{"formula": "WNb7Ti2Te4Se12", "sg": "P-6m2", "xc": "r²SCAN", "density ρ [g cm⁻³]": 6.98, "formation energy with respect to competing phases [meV per atom]": 33, "atomization energy per atom [eV atom⁻¹]": 4.85, "total DOS at the Fermi energy [per eV per atom]": 0.22}
{"formula": "Mn3Cd2O8", "sg": "C2/m", "xc": "r²SCAN", "density ρ [g cm⁻³]": 5.90, "formation energy with respect to competing phases [meV per atom]": -39, "atomization energy per atom [eV atom⁻¹]": 4.51}
{"formula": "MoHf3As6", "sg": "Pm", "xc": "r2SCAN+rVV10", "density ρ [g cm⁻³]": 9.72, "formation energy with respect to competing phases [meV per atom]": 93, "atomization energy per atom [eV atom⁻¹]": 5.18, "total DOS at the Fermi energy [per eV per atom]": 0.28}
{"formula": "InLu3C", "sg": "Pm-3m", "xc": "GGA-PBEsol", "density ρ [g cm⁻³]": 10.33, "formation energy with respect to competing phases [meV per atom]": -184, "total DOS at the Fermi energy [per eV per atom]": 0.08}
{"formula": "TaNbSb2", "sg": "C2/m", "xc": "r2SCAN+rVV10", "density ρ [g cm⁻³]": 10.03, "formation energy with respect to competing phases [meV per atom]": 16, "atomization energy per atom [eV atom⁻¹]": 5.46, "total DOS at the Fermi energy [per eV per atom]": 0.32}
{"formula": "Bi2O3", "sg": "P3121", "xc": "r²SCAN", "density ρ [g cm⁻³]": 7.98, "formation energy with respect to competing phases [meV per atom]": 109, "atomization energy per atom [eV atom⁻¹]": 3.79, "measured": "Bi2O3 (P21/c): density 9.33 g/cm³ (296.45 K); Bi2O3 (monoclinic, P21/c): cohesive energy 3.573 eV per atom (0 K)"}
{"formula": "CoSbF6", "sg": "P1", "xc": "r2SCAN+U+rVV10", "density ρ [g cm⁻³]": 4.73}
{"formula": "Cs2SrCdI6", "sg": "R3", "xc": "r2SCAN+rVV10", "density ρ [g cm⁻³]": 4.13, "formation energy with respect to competing phases [meV per atom]": 82, "atomization energy per atom [eV atom⁻¹]": 2.81}
{"formula": "Ga2GeO5", "sg": "C2/m", "xc": "r²SCAN", "density ρ [g cm⁻³]": 5.23, "formation energy with respect to competing phases [meV per atom]": 30, "atomization energy per atom [eV atom⁻¹]": 4.93, "measured": "Ga2GeO5 (Pnnm): density 4.98 g/cm³"}
{"formula": "OsSbO5", "sg": "P21/c", "xc": "r2SCAN+rVV10", "density ρ [g cm⁻³]": 8.39, "atomization energy per atom [eV atom⁻¹]": 4.95, "total DOS at the Fermi energy [per eV per atom]": 0.035}
{"formula": "ScAlTiO5", "sg": "Pbam", "xc": "r²SCAN", "density ρ [g cm⁻³]": 4.05, "formation energy with respect to competing phases [meV per atom]": 95, "atomization energy per atom [eV atom⁻¹]": 6.71}
{"formula": "AlFe8Ge2Si8", "sg": "P4/mmm", "xc": "r²SCAN", "density ρ [g cm⁻³]": 6.28, "formation energy with respect to competing phases [meV per atom]": 73, "atomization energy per atom [eV atom⁻¹]": 4.72, "total DOS at the Fermi energy [per eV per atom]": 0.19}
{"formula": "ZnSiO3", "sg": "Fmmm", "xc": "r²SCAN", "density ρ [g cm⁻³]": 2.97, "formation energy with respect to competing phases [meV per atom]": 182, "atomization energy per atom [eV atom⁻¹]": 5.24, "measured": "ZnSiO3 (amorphous): density 3.86 g/cm³ (glass)"}
{"formula": "W2AlCuN4", "sg": "Pnnm", "xc": "r²SCAN", "density ρ [g cm⁻³]": 11.34, "formation energy with respect to competing phases [meV per atom]": 184, "atomization energy per atom [eV atom⁻¹]": 5.90}
{"formula": "RhZn2BiO5", "sg": "Cmmm", "xc": "r2SCAN+rVV10", "density ρ [g cm⁻³]": 7.84, "formation energy with respect to competing phases [meV per atom]": 109, "atomization energy per atom [eV atom⁻¹]": 4.17, "total DOS at the Fermi energy [per eV per atom]": 0.28}
{"formula": "Te3S5", "sg": "P-1", "xc": "r2SCAN+rVV10", "density ρ [g cm⁻³]": 3.76, "atomization energy per atom [eV atom⁻¹]": 2.79}
{"formula": "Y3GdCOCl4", "sg": "P3m1", "xc": "r²SCAN", "density ρ [g cm⁻³]": 4.24, "formation energy with respect to competing phases [meV per atom]": 51, "atomization energy per atom [eV atom⁻¹]": 5.46}
{"formula": "BAsO3Se", "sg": "P21", "xc": "r2SCAN+rVV10", "density ρ [g cm⁻³]": 3.54, "formation energy with respect to competing phases [meV per atom]": 30, "atomization energy per atom [eV atom⁻¹]": 5.02}
{"formula": "PdBe2Br6", "sg": "P21/c", "xc": "optB86b-vdW", "density ρ [g cm⁻³]": 4.25, "formation energy with respect to competing phases [meV per atom]": 32}
{"formula": "Fe3CrAs3", "sg": "C2/m", "xc": "r2SCAN+rVV10", "density ρ [g cm⁻³]": 6.92, "formation energy with respect to competing phases [meV per atom]": 107, "atomization energy per atom [eV atom⁻¹]": 4.05, "total DOS at the Fermi energy [per eV per atom]": 0.50}
{"formula": "CsSrFe3O6", "sg": "P21", "xc": "r2SCAN+U", "density ρ [g cm⁻³]": 3.99, "formation energy with respect to competing phases [meV per atom]": 36}
{"formula": "Sc3AsSe6", "sg": "C2/m", "xc": "r2SCAN+rVV10", "density ρ [g cm⁻³]": 4.53, "formation energy with respect to competing phases [meV per atom]": 4, "atomization energy per atom [eV atom⁻¹]": 4.70}
{"formula": "Ta2FeTe6", "sg": "C2/m", "xc": "r2SCAN+rVV10", "density ρ [g cm⁻³]": 8.40, "atomization energy per atom [eV atom⁻¹]": 4.36, "total DOS at the Fermi energy [per eV per atom]": 0.30}
{"formula": "MnWO7Se", "sg": "P21/c", "xc": "r2SCAN+U+rVV10", "density ρ [g cm⁻³]": 5.91, "formation energy with respect to competing phases [meV per atom]": 85}